First-principles data

C4H8S2Br2 [C2, monoclinic] by r2SCAN+D4 → calculated band gap 4.2 eV